| compound | symmetry | system | functional | remark | result |
|---|---|---|---|---|---|
| HfI3 (hafnium triiodide) | P63/mcm | crystal structure from r2SCAN | LAK + Boltzmann transport with a constant mean free path | the same calculation in r2SCAN missed its lab check; without dispersion, so weakly bound layers or chains may lie too far apart; so anisotropic that a polycrystal's value can lie far from the mean | apparent carrier density from the size of the mean Hall coefficient at 295 K 0.0613 ×10²² cm⁻³ |
| initially bare anatase TiO2(101), after adsorbing 1.7 HBr per nm² | - | 1.16 nm² cell | HSE06//r²SCAN+rVV10 | - | highest occupied level of the slab (relative to vacuum) -8.04 eV; lowest unoccupied level of the slab (relative to vacuum) -5.18 eV |
| gas-phase ion-pair formation e⁻ + Rh(MeCp)(cod) → Rh(cod)⁺ + MeCp⁻ + e⁻ | - | cod: 1,5-cyclooctadiene | B2GP-PLYP-D3(BJ)//ωB97X-D3(BJ) | not checked against measurements | thermochemical threshold energy at 0 K 8.60 eV |
| the gas-phase addition MoO2I2 + NH3 → MoO(NH2)(OH)I2 | - | - | CCSD(T)//ωB97X-D3(BJ) | not checked against measurements; its basis overbinds saddles with such heavy atoms, so the barrier is probably too low | activation enthalpy at 298 K (from separated reactants, singlet path) 103.0 kJ/mol |
| Cu adatom on fcc Cu(111) | - | non-reconstructed surface | RPBE | not checked against measurements | formation energy (against the bulk) 0.70 eV |
| 4H-silicon carbide | - | defect pair of a substitutional P impurity at the Si site and a substitutional O impurity at the C site, 4H polytype, charge +2, spin 1/2, on the hexagonal site of C and the quasi-cubic site of Si, about Cs symmetry, nucleus: Si with 4 C at 1.87 to 1.91 Å, 2.91 Å from the atom with the most spin | DD-PBE0 on HSE06 geometries | the isotropic part lacks core polarization | isotropic ²⁹Si hyperfine coupling a -32.5 MHz; axial ²⁹Si hyperfine coupling b (A∥ = a + 2b) -3.99 MHz |
| the gas-phase dissociation ZnMe(OMe) → ZnMe + OCH3 | - | - | B2GP-PLYP-D3(BJ)//ωB97X-D3(BJ) | not checked against measurements | bond dissociation energy at 0 K 3.73 eV |
| gas-phase ligand exchange Ru(EtCp)2 + AlCl3 → Ru(EtCp)Cl + Al(EtCp)Cl2 | - | - | PBE0-D3(BJ)//ωB97X-D3(BJ) | not checked against measurements | reaction enthalpy at 298 K 230.4 kJ/mol |
| the reaction N2H4* + O* → NH2NH* + OH* on Ru(0001) precovered with 5.9 O per nm² | - | 1.02 nm² cell | rev-vdW-DF2 | not checked against measurements | reaction energy (each species adsorbed separately) -0.24 eV |
| silicon-I | - | defect pair of O in an interstitial position and C in an interstitial position, spin-polarized, total moment 1 μB at charge state +1 and 0 μB at charge state 0 | r²SCAN | such values missed their lab check | relaxation energy (charge +1, from the geometry of charge 0) 0.08 eV; Huang Rhys factor (charge +1, from the geometry of charge 0) 2.2; effective phonon energy (charge +1, along the +1/0 configuration coordinate) 35 meV; relaxation energy (charge 0, from the geometry of charge +1) 0.08 eV; Huang Rhys factor (charge 0, from the geometry of charge +1) 2.2; effective phonon energy (charge 0, along the +1/0 configuration coordinate) 36 meV |
| InGaZnO4 (IGZO) | P2/m | defect pair of an O vacancy and an In vacancy, Ga/Zn row ordering, q = -1, O site coordinated by 1 Zn (1.98 Å) and 3 In (2.15–2.17 Å), In site coordinated by 6 O (2.15–2.21 Å) | r²SCAN | - | Bader charge of O (one atom 2.4 Å from the defect's centre) -1.26 e; Bader charge of O (one atom 2.5 Å from the defect's centre) -1.26 e; Bader charge of In (mean over 2 atoms 2.7 Å from the defect's centre) 1.87 e; Bader charge of O (mean over 2 atoms 2.8 Å from the defect's centre) -1.29 e; Bader charge of O (one atom 2.9 Å from the defect's centre) -1.29 e; Bader charge of Zn (one atom 2.9 Å from the defect's centre) 1.27 e |
| the gas-phase dissociation ZrCl2(OiPr) → ZrCl2 + OiPr | - | - | ωB97M-V//ωB97X-D3(BJ) | not checked against measurements | bond dissociation energy at 0 K 5.34 eV |
| amorphous HfO2 surface with an OH density of 6.7 nm⁻² | - | reaction toluidine → toluidine* (which only swaps a proton with the surface; toluidine = p-toluidine), 1.19 nm² supercell | optB88-vdW//r²SCAN+rVV10 | r2SCAN+rVV10 missed its lab check on barriers; one patch of a glass that a learned potential made; the step only swaps a proton, and leaves the molecule whole | activation barrier (from the adsorbed state) 1.21 eV; transition-state energy (relative to the separated reactants) -0.36 eV |
| F at the coincidence interface of Ir(111) with Al-terminated α-Al2O3(0001) | - | most stable interstitial site, one solute atom per 0.77 nm², matched at 3:1 surface cells, rotated by 30°, Al2O3 strained by -1.1% and -1.1% | r²SCAN | not checked against measurements; an idealized interface, with no sites tried inside the Al2O3; the cell's two interfaces act on each other across the thin layer | segregation energy from a substitutional site in bulk Ir (negative if bound) -1.43 eV |
| Ti(OiPr)4 adsorbed on TiN(111), with a full layer of NH in the places of the next N | - | molecularly adsorbed at 0.68 per nm² | r²SCAN+rVV10 | not checked against measurements; an idealized termination | adsorption energy (negative if bound) -1.11 eV |
| interstitially incorporated C close to where the SiO2 film meets the 4H-SiC(11-20) substrate | - | 6.4 Å into the 4H-SiC from interface 1, bonded to 1 C + 2 Si at charge +2, bonded to 1 C + 3 Si at charge -2, Fermi level at the VBM of 4H-SiC, against graphite | HISS | one site in one model; not checked against measurements | formation energy (charge +2) 3.76 eV; formation energy (charge +1) 4.80 eV; formation energy (charge 0) 6.61 eV; formation energy (charge -1) 9.54 eV; formation energy (charge -2) 12.78 eV |
| bare platinum(111) | - | MoO2Cl2 adsorbed on a full inhibitor layer of acetylacetone (enol) (bound by Hacac → C5H7O2* + ½ H2; 2.4 per nm²), 1.67 nm² supercell | r²SCAN+rVV10 | not checked against measurements | molecular adsorption energy (negative if bound) -0.77 eV |
| hydrogen-covered 4H-SiC(000-1) | - | neutral B atom on Si's site, 0.98 nm² surface cell | HSE06-D3(BJ)//r²SCAN+rVV10 | r2SCAN+rVV10 missed its lab check | segregation energy from the sixth atomic layer to the second atomic layer (negative if favourable) -0.44 eV; segregation energy from the sixth atomic layer to the fourth atomic layer (negative if favourable) -0.02 eV |
| Si2N2O | Cmc21 | Al on Si's site, net spin 2 μB at charge +1 and 1 μB at charge 0 | DD-r²SCAN | - | mass-weighted displacement ΔQ between the charge states (+1/0) 1.27 amu^½ Å; largest displacement of an atom between the charge states (+1/0) 0.11 Å |
| amorphous Al2O3 surface with 7.2 F atoms per nm² | - | reaction MoO2Cl2 → MoO2Cl* + Cl* at a full inhibitor layer of aniline (bound by aniline → aniline*; 0.9 per nm²), 1.11 nm² slab cell, gas phase at 10 Pa | transition-state theory on HSE06-D3(BJ)//r²SCAN+rVV10 | not checked against measurements; from a constrained structure, not a true saddle; in the adsorbed product the ligand only bridges to the surface; one patch of a glass that a learned potential made; the constraint may raise the top; the product can fall back, so it assumes a further step that takes 1 s; the slab has a lower form; with estimated vibrations | log10 of the net rate per site in s⁻¹, ignoring competing reactions (250 °C) -7.0; log10 of the net rate per site in s⁻¹, ignoring competing reactions (400 °C) -8.4; log10 of the net rate per site in s⁻¹, ignoring competing reactions (550 °C) -9.3 |
| adsorbed P atom on IrAl(110) with mixed Al–Ir termination | - | P coverage 2.0 atoms/nm², lowest-energy site | rev-vdW-DF2 | - | vibrational frequency of P in the fixed host (lowest of three modes) 71 cm⁻¹; vibrational frequency of P in the fixed host (middle of three modes) 243 cm⁻¹; vibrational frequency of P in the fixed host (highest of three modes) 364 cm⁻¹ |
| an isolated pair of neutral Ge and Sn atoms | - | lowest electronic state found, spin-unrestricted | scalar-relativistic MP2 | unlike r2SCAN's | net number of unpaired spins (2 Å apart) 0.00 |
| Si-terminated (112) slab of tetragonal WSi2 with Ga substituted at one Si site 4.4 Å below the surface | - | - | rev-vdW-DF2 | this method missed its lab check on pure metals | substitution energy (Ga taken from gaseous GaH3 minus 3/2 H2, Si returned to solid Si) -0.84 eV |
| Si4O5N2/Si(001) | - | Si dangling bond (backed by three Si, a model of the Pb1 centre) near the interface, 1.0 Å into the Si from interface 2, total charge 0, reaction: Si-H → bare Si + H in a nearby bond | HISS + transition-state theory with a kT/h prefactor | one path at one site in one model; the same calculation in HSE06 missed its lab check | log10 of the zero-point-corrected forward rate per second (at 125 °C) -21.6; log10 of the zero-point-corrected forward rate per second (at 400 °C) -7.3 |